Relaxed structures from a DFT study of atomic I adsorbed on Si-terminated C54-TiSi2(111) precovered with 5.9 I per nm²

They can include metastable forms and reference structures, such as a clean host or a free molecule. Learned potentials proposed many of the starting structures, and made any amorphous part.

A slab (I9Si48Ti24), relaxed in rev-vdW-DF2 with the first 30 atoms held:
81
Lattice="11.8869 0 0 -3.2621 11.4608 0 0 0 22.5" pbc="T T F"
Si 0.07 2.651 6
Si 6.014 2.651 6
Si 2.945 6.471 6
Si 8.889 6.471 6
Si -0.123 10.292 6
Si 5.82 10.292 6
Si 3.042 1.896 6.934
Si 8.986 1.896 6.934
Si -0.026 5.716 6.934
Si 5.917 5.716 6.934
Si 2.849 9.536 6.934
Si 8.792 9.536 6.934
Ti 5.072 0.384 7.256
Ti 11.016 0.384 7.256
Ti 2.004 4.204 7.256
Ti 7.947 4.204 7.256
Ti -1.065 8.024 7.256
Ti 4.879 8.024 7.256
Ti -0.968 3.448 8.19
Ti 4.975 3.448 8.19
Ti 1.907 7.269 8.19
Ti 7.85 7.269 8.19
Ti -1.162 11.089 8.19
Ti 4.782 11.089 8.19
Si 1.062 1.936 8.512
Si 7.005 1.936 8.512
Si 3.937 5.757 8.512
Si 9.88 5.757 8.512
Si 0.868 9.577 8.512
Si 6.812 9.577 8.512
Si 3.981 1.215 9.44
Si 9.914 1.214 9.429
Si 0.902 5.035 9.428
Si 6.855 5.034 9.439
Si -2.155 8.855 9.441
Si 3.776 8.854 9.428
Si 2.88 3.474 9.705
Si 8.872 3.453 9.721
Si -0.14 7.273 9.721
Si 5.755 7.294 9.706
Si 2.734 11.093 9.72
Si 8.63 11.114 9.705
Si 5.94 2.726 10.506
Si 8.813 6.545 10.506
Si -0.197 10.367 10.507
Si -0.016 2.653 10.634
Si 2.859 6.473 10.635
Si 5.735 10.294 10.633
Ti 7.924 1.129 11.092
Ti 2.03 1.163 11.089
Ti -1.088 4.95 11.093
Ti 4.905 4.983 11.089
Ti 1.788 8.77 11.094
Ti 7.779 8.803 11.09
Ti 4.992 0.398 11.961
Ti 10.918 0.371 11.968
Ti 1.904 4.191 11.968
Ti 7.868 4.219 11.961
Ti -1.145 8.039 11.962
Ti 4.778 8.011 11.969
Si 9.813 2.643 12.155
Si 3.922 2.693 12.197
Si 0.8 6.465 12.155
Si 6.796 6.512 12.197
Si -2.215 10.332 12.196
Si 3.678 10.287 12.153
Si 6.293 2.395 12.845
Si 9.165 6.217 12.846
Si 0.156 10.036 12.846
Si -0.037 3.069 13.233
Si 2.837 6.888 13.234
Si 5.718 10.698 13.232
I 3.225 3.788 14.555
I 6.096 7.605 14.558
I -2.909 11.432 14.554
I 7.39 3.649 14.823
I -1.623 7.47 14.824
I 1.255 11.288 14.823
I -0.591 3.581 15.678
I 2.287 7.393 15.68
I 5.164 11.221 15.677

A slab (I9Si48Ti24), relaxed in rev-vdW-DF2 with the first 30 atoms held:
81
Lattice="11.8869 0 0 -3.2621 11.4608 0 0 0 22.5" pbc="T T F"
Si 0.07 2.651 6
Si 6.014 2.651 6
Si 2.945 6.471 6
Si 8.889 6.471 6
Si -0.123 10.292 6
Si 5.82 10.292 6
Si 3.042 1.896 6.934
Si 8.986 1.896 6.934
Si -0.026 5.716 6.934
Si 5.917 5.716 6.934
Si 2.849 9.536 6.934
Si 8.792 9.536 6.934
Ti 5.072 0.384 7.256
Ti 11.016 0.384 7.256
Ti 2.004 4.204 7.256
Ti 7.947 4.204 7.256
Ti -1.065 8.024 7.256
Ti 4.879 8.024 7.256
Ti -0.968 3.448 8.19
Ti 4.975 3.448 8.19
Ti 1.907 7.269 8.19
Ti 7.85 7.269 8.19
Ti -1.162 11.089 8.19
Ti 4.782 11.089 8.19
Si 1.062 1.936 8.512
Si 7.005 1.936 8.512
Si 3.937 5.757 8.512
Si 9.88 5.757 8.512
Si 0.868 9.577 8.512
Si 6.812 9.577 8.512
Si 3.96 1.196 9.434
Si 9.93 1.23 9.435
Si 0.877 5.027 9.441
Si 6.862 5.04 9.437
Si -2.17 8.871 9.432
Si 3.791 8.851 9.435
Si 2.887 3.452 9.704
Si 8.859 3.474 9.729
Si -0.184 7.301 9.72
Si 5.796 7.279 9.711
Si 2.692 11.093 9.71
Si 8.663 11.117 9.737
Si 5.928 2.723 10.499
Si 2.856 6.515 10.481
Si 5.742 10.371 10.517
Si -0.026 2.677 10.604
Si 8.797 6.496 10.582
Si -0.196 10.297 10.653
Ti 2.006 1.134 11.095
Ti 7.931 1.171 11.075
Ti -1.073 4.969 11.15
Ti 4.864 4.975 11.065
Ti 1.862 8.77 11.086
Ti 7.738 8.781 11.106
Ti 4.956 0.296 11.997
Ti 10.911 0.492 11.989
Ti 1.928 4.147 11.976
Ti 7.818 4.274 11.974
Ti 4.799 8.033 11.97
Ti -1.128 8.067 11.99
Si 9.765 2.736 12.148
Si 6.758 6.527 12.135
Si -2.303 10.327 12.143
Si 3.934 2.646 12.242
Si 0.846 6.484 12.208
Si 3.742 10.325 12.252
Si 6.274 2.35 12.836
Si 3.175 6.257 12.819
Si 6.109 10.035 12.858
Si 8.929 6.642 13.135
Si -0.017 2.952 13.183
Si -0.32 10.757 13.265
I 0.221 7.654 14.547
I 3.051 3.515 14.669
I 2.783 11.117 14.707
I 7.225 3.718 14.805
I 4.476 7.393 14.836
I 7.049 11.368 14.823
I -0.666 3.533 15.601
I 8.432 7.162 15.616
I -0.989 11.177 15.691

A slab (I9Si48Ti24), relaxed in rev-vdW-DF2 with the first 30 atoms held:
81
Lattice="11.8869 0 0 -3.2621 11.4608 0 0 0 22.5" pbc="T T F"
Si 0.07 2.651 6
Si 6.014 2.651 6
Si 2.945 6.471 6
Si 8.889 6.471 6
Si -0.123 10.292 6
Si 5.82 10.292 6
Si 3.042 1.896 6.934
Si 8.986 1.896 6.934
Si -0.026 5.716 6.934
Si 5.917 5.716 6.934
Si 2.849 9.536 6.934
Si 8.792 9.536 6.934
Ti 5.072 0.384 7.256
Ti 11.016 0.384 7.256
Ti 2.004 4.204 7.256
Ti 7.947 4.204 7.256
Ti -1.065 8.024 7.256
Ti 4.879 8.024 7.256
Ti -0.968 3.448 8.19
Ti 4.975 3.448 8.19
Ti 1.907 7.269 8.19
Ti 7.85 7.269 8.19
Ti -1.162 11.089 8.19
Ti 4.782 11.089 8.19
Si 1.062 1.936 8.512
Si 7.005 1.936 8.512
Si 3.937 5.757 8.512
Si 9.88 5.757 8.512
Si 0.868 9.577 8.512
Si 6.812 9.577 8.512
Si 3.971 1.216 9.433
Si 9.894 1.187 9.417
Si 6.875 5.059 9.426
Si -2.17 8.871 9.433
Si 0.941 5.032 9.458
Si 3.76 8.868 9.462
Si 8.844 3.443 9.678
Si 2.923 3.468 9.744
Si -0.158 7.294 9.731
Si 5.754 7.319 9.696
Si 2.723 11.128 9.711
Si 8.643 11.112 9.732
Si -0.039 2.689 10.507
Si 5.86 2.689 10.51
Si 8.841 6.571 10.517
Si -0.201 10.36 10.508
Si 2.873 6.535 10.668
Si 5.773 10.323 10.695
Ti 7.906 1.196 11.038
Ti -1.109 4.944 11.04
Ti 1.996 1.172 11.119
Ti 4.901 5.002 11.068
Ti 7.786 8.783 11.128
Ti 1.806 8.824 11.242
Ti 4.946 0.447 11.94
Ti 7.874 4.165 11.938
Ti 10.902 0.358 11.996
Ti 1.867 4.196 11.991
Si 6.832 6.442 12.028
Ti 4.786 8.024 11.977
Si 9.851 2.664 12.123
Si 0.813 6.461 12.056
Ti -1.168 7.965 12.065
Si 3.738 10.433 12.094
Si 3.861 2.737 12.206
Si -2.239 10.317 12.258
Si 0.231 2.43 12.875
Si 6.191 2.572 12.861
Si 9.177 6.153 12.891
Si 0.065 10.12 12.872
Si 3.62 5.559 13.256
Si 5.582 11.096 13.323
I 2.806 8.046 14.018
I 6.677 8.125 14.174
I -3.098 11.239 14.715
I 8.691 4.317 14.822
I 4.357 0.037 14.859
I 1 3.793 14.899
I -0.83 7.709 14.918
I 4.625 4.955 15.506
I 8.22 0.347 15.685

A slab (I9Si48Ti24), relaxed in rev-vdW-DF2 with the first 30 atoms held:
81
Lattice="11.8869 0 0 -3.2621 11.4608 0 0 0 22.5" pbc="T T F"
Si 0.07 2.651 6
Si 6.014 2.651 6
Si 2.945 6.471 6
Si 8.889 6.471 6
Si -0.123 10.292 6
Si 5.82 10.292 6
Si 3.042 1.896 6.934
Si 8.986 1.896 6.934
Si -0.026 5.716 6.934
Si 5.917 5.716 6.934
Si 2.849 9.536 6.934
Si 8.792 9.536 6.934
Ti 5.072 0.384 7.256
Ti 11.016 0.384 7.256
Ti 2.004 4.204 7.256
Ti 7.947 4.204 7.256
Ti -1.065 8.024 7.256
Ti 4.879 8.024 7.256
Ti -0.968 3.448 8.19
Ti 4.975 3.448 8.19
Ti 1.907 7.269 8.19
Ti 7.85 7.269 8.19
Ti -1.162 11.089 8.19
Ti 4.782 11.089 8.19
Si 1.062 1.936 8.512
Si 7.005 1.936 8.512
Si 3.937 5.757 8.512
Si 9.88 5.757 8.512
Si 0.868 9.577 8.512
Si 6.812 9.577 8.512
Si 3.97 1.213 9.428
Si 9.925 1.215 9.441
Si 0.913 5.036 9.44
Si 6.846 5.034 9.429
Si -2.167 8.855 9.428
Si 3.787 8.854 9.439
Si 2.928 3.452 9.72
Si 8.824 3.473 9.705
Si -0.189 7.294 9.705
Si 5.804 7.273 9.721
Si 2.687 11.115 9.706
Si 8.678 11.093 9.721
Si -0.003 2.726 10.507
Si 2.871 6.546 10.506
Si 5.745 10.365 10.506
Si 5.928 2.653 10.633
Si 8.803 6.473 10.634
Si -0.209 10.293 10.635
Ti 1.982 1.13 11.094
Ti 7.973 1.163 11.09
Ti 4.856 4.949 11.093
Ti -1.038 4.983 11.089
Ti 1.836 8.803 11.089
Ti 7.731 8.77 11.094
Ti 4.972 0.37 11.969
Ti 10.936 0.399 11.962
Ti 1.923 4.218 11.961
Ti 7.85 4.191 11.968
Ti -1.165 8.011 11.968
Ti 4.799 8.039 11.961
Si 3.871 2.646 12.153
Si 9.866 2.692 12.196
Si 0.854 6.513 12.197
Si 6.744 6.463 12.156
Si -2.268 10.286 12.156
Si 3.728 10.332 12.198
Si 0.35 2.394 12.846
Si 3.225 6.215 12.845
Si 6.097 10.037 12.846
Si 5.912 3.056 13.231
Si 8.781 6.889 13.233
Si -0.232 10.71 13.234
I 9.172 3.791 14.553
I 0.156 7.609 14.555
I 3.026 11.424 14.558
I 1.448 3.648 14.823
I 4.321 7.468 14.824
I 7.194 11.29 14.825
I 5.358 3.581 15.676
I 8.228 7.402 15.678
I -0.782 11.215 15.68

A slab (I9Si48Ti24), relaxed in rev-vdW-DF2 with the first 30 atoms held:
81
Lattice="11.8869 0 0 -3.2621 11.4608 0 0 0 22.5" pbc="T T F"
Si 0.07 2.651 6
Si 6.014 2.651 6
Si 2.945 6.471 6
Si 8.889 6.471 6
Si -0.123 10.292 6
Si 5.82 10.292 6
Si 3.042 1.896 6.934
Si 8.986 1.896 6.934
Si -0.026 5.716 6.934
Si 5.917 5.716 6.934
Si 2.849 9.536 6.934
Si 8.792 9.536 6.934
Ti 5.072 0.384 7.256
Ti 11.016 0.384 7.256
Ti 2.004 4.204 7.256
Ti 7.947 4.204 7.256
Ti -1.065 8.024 7.256
Ti 4.879 8.024 7.256
Ti -0.968 3.448 8.19
Ti 4.975 3.448 8.19
Ti 1.907 7.269 8.19
Ti 7.85 7.269 8.19
Ti -1.162 11.089 8.19
Ti 4.782 11.089 8.19
Si 1.062 1.936 8.512
Si 7.005 1.936 8.512
Si 3.937 5.757 8.512
Si 9.88 5.757 8.512
Si 0.868 9.577 8.512
Si 6.812 9.577 8.512
Si 9.913 1.222 9.434
Si 0.899 5.029 9.439
Si 6.819 5.012 9.418
Si 3.792 8.863 9.427
Si 3.944 1.224 9.456
Si -2.131 8.842 9.467
Si 2.913 3.488 9.717
Si 8.832 3.47 9.73
Si 5.771 7.261 9.691
Si 2.685 11.137 9.729
Si 8.658 11.104 9.698
Si -0.135 7.295 9.757
Si -0.041 2.691 10.486
Si 2.79 6.509 10.486
Si 8.769 6.498 10.523
Si 5.744 10.383 10.489
Si 5.946 2.662 10.661
Si -0.179 10.345 10.679
Ti 7.681 8.765 11.033
Ti 7.992 1.157 11.115
Ti 4.836 4.996 11.069
Ti 1.867 8.819 11.122
Ti 1.984 1.172 11.222
Ti -1.063 4.988 11.152
Ti 4.972 0.392 12.043
Ti 10.942 0.414 11.952
Ti 7.787 4.138 11.991
Ti 1.919 4.306 11.967
Ti -1.255 7.985 11.976
Ti 4.881 8.061 11.952
Si -2.274 10.274 12.013
Si 3.898 2.762 12.079
Si 6.789 6.466 12.126
Si 0.784 6.598 12.249
Si 3.76 10.321 12.154
Si 9.813 2.693 12.29
Si 0.248 2.564 12.834
Si 3.122 6.468 12.844
Si 6.143 10.09 12.818
Si 9.066 6.141 12.889
Si 5.832 3.117 13.311
Si 0.481 9.293 13.27
I 2.905 0.37 14.027
I 6.686 0.227 14.444
I 8.956 3.584 14.748
I 4.846 7.371 14.791
I 1.294 3.823 14.881
I 9.52 7.664 14.876
I 7.498 11.226 14.85
I 1.251 8.681 15.6
I 5.171 3.473 15.764

A slab (I9Si48Ti24), relaxed in rev-vdW-DF2 with the first 30 atoms held:
81
Lattice="11.8869 0 0 -3.2621 11.4608 0 0 0 22.5" pbc="T T F"
Si 0.07 2.651 6
Si 6.014 2.651 6
Si 2.945 6.471 6
Si 8.889 6.471 6
Si -0.123 10.292 6
Si 5.82 10.292 6
Si 3.042 1.896 6.934
Si 8.986 1.896 6.934
Si -0.026 5.716 6.934
Si 5.917 5.716 6.934
Si 2.849 9.536 6.934
Si 8.792 9.536 6.934
Ti 5.072 0.384 7.256
Ti 11.016 0.384 7.256
Ti 2.004 4.204 7.256
Ti 7.947 4.204 7.256
Ti -1.065 8.024 7.256
Ti 4.879 8.024 7.256
Ti -0.968 3.448 8.19
Ti 4.975 3.448 8.19
Ti 1.907 7.269 8.19
Ti 7.85 7.269 8.19
Ti -1.162 11.089 8.19
Ti 4.782 11.089 8.19
Si 1.062 1.936 8.512
Si 7.005 1.936 8.512
Si 3.937 5.757 8.512
Si 9.88 5.757 8.512
Si 0.868 9.577 8.512
Si 6.812 9.577 8.512
Si 3.969 1.213 9.428
Si 9.925 1.215 9.441
Si 0.912 5.035 9.44
Si 6.845 5.034 9.429
Si -2.167 8.855 9.428
Si 3.786 8.854 9.439
Si 2.928 3.452 9.72
Si 8.824 3.473 9.705
Si -0.189 7.294 9.705
Si 5.803 7.273 9.721
Si 2.687 11.115 9.706
Si 8.678 11.093 9.721
Si -0.004 2.726 10.507
Si 2.87 6.546 10.506
Si 5.744 10.366 10.506
Si 5.928 2.653 10.633
Si 8.803 6.474 10.634
Si -0.209 10.293 10.634
Ti 1.982 1.13 11.094
Ti 7.973 1.163 11.09
Ti 4.856 4.95 11.093
Ti -1.038 4.984 11.089
Ti 1.836 8.803 11.089
Ti 7.73 8.771 11.093
Ti 4.971 0.37 11.968
Ti 10.936 0.399 11.962
Ti 1.923 4.219 11.962
Ti 7.849 4.191 11.968
Ti -1.164 8.012 11.969
Ti 4.799 8.04 11.961
Si 3.871 2.647 12.154
Si 9.866 2.692 12.197
Si 0.853 6.513 12.198
Si 6.744 6.464 12.154
Si -2.268 10.286 12.155
Si 3.727 10.333 12.198
Si 0.349 2.396 12.846
Si 3.224 6.217 12.845
Si 6.097 10.038 12.846
Si 5.911 3.059 13.232
Si 8.781 6.888 13.233
Si -0.231 10.707 13.234
I 9.171 3.79 14.555
I 0.154 7.606 14.557
I 3.028 11.426 14.558
I 1.449 3.647 14.824
I 4.322 7.469 14.824
I 7.196 11.29 14.825
I 5.358 3.58 15.678
I 8.226 7.4 15.678
I -0.781 11.213 15.68

A slab (I9Si48Ti24), relaxed in rev-vdW-DF2 with the first 30 atoms held:
81
Lattice="11.8869 0 0 -3.2621 11.4608 0 0 0 22.5" pbc="T T F"
Si 0.07 2.651 6
Si 6.014 2.651 6
Si 2.945 6.471 6
Si 8.889 6.471 6
Si -0.123 10.292 6
Si 5.82 10.292 6
Si 3.042 1.896 6.934
Si 8.986 1.896 6.934
Si -0.026 5.716 6.934
Si 5.917 5.716 6.934
Si 2.849 9.536 6.934
Si 8.792 9.536 6.934
Ti 5.072 0.384 7.256
Ti 11.016 0.384 7.256
Ti 2.004 4.204 7.256
Ti 7.947 4.204 7.256
Ti -1.065 8.024 7.256
Ti 4.879 8.024 7.256
Ti -0.968 3.448 8.19
Ti 4.975 3.448 8.19
Ti 1.907 7.269 8.19
Ti 7.85 7.269 8.19
Ti -1.162 11.089 8.19
Ti 4.782 11.089 8.19
Si 1.062 1.936 8.512
Si 7.005 1.936 8.512
Si 3.937 5.757 8.512
Si 9.88 5.757 8.512
Si 0.868 9.577 8.512
Si 6.812 9.577 8.512
Si 3.96 1.196 9.434
Si 9.93 1.23 9.435
Si 0.877 5.027 9.441
Si 6.862 5.04 9.437
Si -2.17 8.871 9.432
Si 3.791 8.851 9.435
Si 2.887 3.452 9.704
Si 8.859 3.474 9.729
Si -0.184 7.301 9.72
Si 5.796 7.279 9.711
Si 2.692 11.093 9.71
Si 8.663 11.117 9.738
Si 5.928 2.723 10.499
Si 2.856 6.515 10.481
Si 5.742 10.371 10.517
Si -0.026 2.677 10.604
Si 8.797 6.496 10.582
Si -0.196 10.297 10.653
Ti 2.006 1.134 11.095
Ti 7.931 1.171 11.075
Ti -1.073 4.969 11.15
Ti 4.864 4.975 11.064
Ti 1.862 8.77 11.086
Ti 7.738 8.781 11.106
Ti 4.956 0.296 11.997
Ti 10.911 0.492 11.989
Ti 1.928 4.147 11.976
Ti 7.818 4.274 11.974
Ti 4.8 8.033 11.97
Ti -1.128 8.067 11.99
Si 9.765 2.736 12.148
Si 6.758 6.527 12.135
Si -2.303 10.327 12.144
Si 3.934 2.646 12.242
Si 0.846 6.484 12.209
Si 3.742 10.325 12.252
Si 6.274 2.35 12.836
Si 3.175 6.257 12.819
Si 6.109 10.035 12.858
Si 8.929 6.641 13.135
Si -0.017 2.952 13.183
Si -0.32 10.757 13.265
I 0.222 7.654 14.547
I 3.051 3.515 14.669
I 2.783 11.116 14.707
I 7.225 3.718 14.805
I 4.476 7.393 14.836
I 7.049 11.368 14.823
I -0.666 3.533 15.601
I 8.433 7.162 15.616
I -0.989 11.177 15.69

A slab (I9Si48Ti24), relaxed in rev-vdW-DF2 with the first 30 atoms held:
81
Lattice="11.8869 0 0 -3.2621 11.4608 0 0 0 22.5" pbc="T T F"
Si 0.07 2.651 6
Si 6.014 2.651 6
Si 2.945 6.471 6
Si 8.889 6.471 6
Si -0.123 10.292 6
Si 5.82 10.292 6
Si 3.042 1.896 6.934
Si 8.986 1.896 6.934
Si -0.026 5.716 6.934
Si 5.917 5.716 6.934
Si 2.849 9.536 6.934
Si 8.792 9.536 6.934
Ti 5.072 0.384 7.256
Ti 11.016 0.384 7.256
Ti 2.004 4.204 7.256
Ti 7.947 4.204 7.256
Ti -1.065 8.024 7.256
Ti 4.879 8.024 7.256
Ti -0.968 3.448 8.19
Ti 4.975 3.448 8.19
Ti 1.907 7.269 8.19
Ti 7.85 7.269 8.19
Ti -1.162 11.089 8.19
Ti 4.782 11.089 8.19
Si 1.062 1.936 8.512
Si 7.005 1.936 8.512
Si 3.937 5.757 8.512
Si 9.88 5.757 8.512
Si 0.868 9.577 8.512
Si 6.812 9.577 8.512
Si 3.967 1.23 9.432
Si 9.928 1.21 9.435
Si 6.835 5.016 9.434
Si 0.918 5.051 9.435
Si 3.752 8.848 9.441
Si -2.15 8.861 9.437
Si 2.913 3.477 9.737
Si 8.829 3.453 9.71
Si -0.153 7.294 9.729
Si 5.762 7.272 9.704
Si 2.691 11.122 9.72
Si 8.671 11.099 9.711
Si -0.008 2.73 10.517
Si 8.803 6.543 10.499
Si 5.73 10.335 10.481
Si 2.849 6.497 10.604
Si -0.214 10.316 10.582
Si 5.941 2.656 10.654
Ti 1.988 1.141 11.106
Ti 7.999 1.129 11.086
Ti -1.081 4.991 11.075
Ti 4.881 4.954 11.095
Ti 1.802 8.79 11.15
Ti 7.739 8.796 11.064
Ti 5.009 0.427 11.99
Ti 10.937 0.393 11.97
Ti 7.83 4.116 11.997
Ti 1.899 4.312 11.989
Ti 4.803 7.967 11.976
Ti -1.194 8.094 11.974
Si 3.835 2.687 12.143
Si 0.754 6.556 12.148
Si -2.254 10.347 12.135
Si 6.809 6.466 12.242
Si 3.721 10.304 12.208
Si 9.88 2.685 12.252
Si 9.149 6.17 12.836
Si 6.05 10.078 12.819
Si 0.359 2.394 12.858
Si -0.083 10.462 13.135
Si 2.858 6.772 13.183
Si 5.817 3.117 13.265
I 6.359 0.013 14.547
I 8.92 3.476 14.707
I 5.926 7.335 14.668
I 1.3 3.727 14.822
I -1.787 7.538 14.805
I 7.351 11.213 14.836
I 2.209 7.353 15.601
I -0.579 10.982 15.616
I 5.148 3.537 15.691

A slab (I9Si48Ti24), relaxed in rev-vdW-DF2 with the first 30 atoms held:
81
Lattice="11.8869 0 0 -3.2621 11.4608 0 0 0 22.5" pbc="T T F"
Si 0.07 2.651 6
Si 6.014 2.651 6
Si 2.945 6.471 6
Si 8.889 6.471 6
Si -0.123 10.292 6
Si 5.82 10.292 6
Si 3.042 1.896 6.934
Si 8.986 1.896 6.934
Si -0.026 5.716 6.934
Si 5.917 5.716 6.934
Si 2.849 9.536 6.934
Si 8.792 9.536 6.934
Ti 5.072 0.384 7.256
Ti 11.016 0.384 7.256
Ti 2.004 4.204 7.256
Ti 7.947 4.204 7.256
Ti -1.065 8.024 7.256
Ti 4.879 8.024 7.256
Ti -0.968 3.448 8.19
Ti 4.975 3.448 8.19
Ti 1.907 7.269 8.19
Ti 7.85 7.269 8.19
Ti -1.162 11.089 8.19
Ti 4.782 11.089 8.19
Si 1.062 1.936 8.512
Si 7.005 1.936 8.512
Si 3.937 5.757 8.512
Si 9.88 5.757 8.512
Si 0.868 9.577 8.512
Si 6.812 9.577 8.512
Si 3.97 1.222 9.434
Si 0.876 5.012 9.418
Si 6.843 5.029 9.439
Si -2.152 8.863 9.426
Si 9.888 1.224 9.456
Si 3.813 8.842 9.467
Si 2.889 3.47 9.73
Si 8.857 3.488 9.717
Si -0.172 7.261 9.691
Si 2.715 11.104 9.698
Si 8.628 11.137 9.729
Si 5.809 7.295 9.757
Si 5.902 2.691 10.485
Si 2.826 6.498 10.524
Si 8.733 6.509 10.485
Si -0.2 10.383 10.488
Si 0.002 2.662 10.662
Si 5.764 10.345 10.679
Ti 1.737 8.765 11.032
Ti 2.049 1.156 11.115
Ti -1.108 4.996 11.069
Ti 7.81 8.819 11.122
Ti 7.927 1.172 11.222
Ti 4.88 4.988 11.152
Ti 4.998 0.414 11.952
Ti 10.915 0.393 12.044
Ti 1.843 4.138 11.991
Ti 7.862 4.306 11.967
Ti 4.688 7.985 11.976
Ti -1.063 8.061 11.951
Si 3.669 10.274 12.013
Si 9.841 2.762 12.079
Si 0.846 6.465 12.126
Si -2.183 10.32 12.154
Si 3.869 2.693 12.29
Si 6.728 6.599 12.25
Si 6.191 2.565 12.833
Si 9.065 6.468 12.844
Si 0.199 10.09 12.817
Si 3.124 6.139 12.889
Si -0.112 3.118 13.311
Si 6.424 9.292 13.27
I 8.849 0.369 14.028
I 0.743 0.227 14.444
I 3.013 3.584 14.749
I -1.094 7.37 14.79
I 7.237 3.822 14.881
I 3.573 7.665 14.876
I 1.554 11.227 14.85
I 7.196 8.678 15.598
I -0.773 3.472 15.765

A slab (I8Si48Ti24), relaxed in rev-vdW-DF2 with the first 30 atoms held:
80
Lattice="11.8869 0 0 -3.2621 11.4608 0 0 0 22.5" pbc="T T F"
Si 0.07 2.651 6
Si 6.014 2.651 6
Si 2.945 6.471 6
Si 8.889 6.471 6
Si -0.123 10.292 6
Si 5.82 10.292 6
Si 3.042 1.896 6.934
Si 8.986 1.896 6.934
Si -0.026 5.716 6.934
Si 5.917 5.716 6.934
Si 2.849 9.536 6.934
Si 8.792 9.536 6.934
Ti 5.072 0.384 7.256
Ti 11.016 0.384 7.256
Ti 2.004 4.204 7.256
Ti 7.947 4.204 7.256
Ti -1.065 8.024 7.256
Ti 4.879 8.024 7.256
Ti -0.968 3.448 8.19
Ti 4.975 3.448 8.19
Ti 1.907 7.269 8.19
Ti 7.85 7.269 8.19
Ti -1.162 11.089 8.19
Ti 4.782 11.089 8.19
Si 1.062 1.936 8.512
Si 7.005 1.936 8.512
Si 3.937 5.757 8.512
Si 9.88 5.757 8.512
Si 0.868 9.577 8.512
Si 6.812 9.577 8.512
Si 3.969 1.23 9.433
Si 9.925 1.214 9.435
Si 0.898 5.03 9.433
Si 6.821 5.017 9.424
Si -2.15 8.848 9.45
Si 3.773 8.849 9.463
Si 2.918 3.471 9.733
Si 8.823 3.463 9.721
Si -0.153 7.285 9.742
Si 5.795 7.271 9.729
Si 2.69 11.119 9.711
Si 8.672 11.09 9.716
Si -0.03 2.716 10.509
Si 2.803 6.537 10.519
Si 8.761 6.51 10.509
Si 5.747 10.353 10.501
Si -0.222 10.327 10.578
Si 5.935 2.668 10.657
Ti 1.982 1.145 11.111
Ti 7.993 1.148 11.086
Ti -1.072 4.996 11.117
Ti 4.845 4.98 11.115
Ti 1.78 8.814 11.138
Ti 7.734 8.783 11.089
Ti 4.997 0.427 11.971
Ti 10.938 0.393 11.968
Ti 7.822 4.151 12.002
Ti 1.885 4.259 11.978
Ti 4.827 8.043 11.981
Ti -1.148 8.077 11.989
Si 3.842 2.676 12.148
Si -2.247 10.328 12.147
Si 6.789 6.503 12.205
Si 0.836 6.579 12.223
Si 3.719 10.329 12.162
Si 9.85 2.685 12.266
Si 6.084 10.081 12.848
Si 0.313 2.421 12.86
Si 3.164 6.305 12.872
Si 9.088 6.262 12.862
Si -0.058 10.439 13.128
Si 5.824 3.137 13.269
I 6.424 0.097 14.504
I 8.954 3.472 14.709
I 1.379 3.638 14.87
I -1.749 7.503 14.872
I 4.258 7.543 14.886
I 7.386 11.107 14.865
I -0.475 10.928 15.635
I 5.222 3.623 15.707
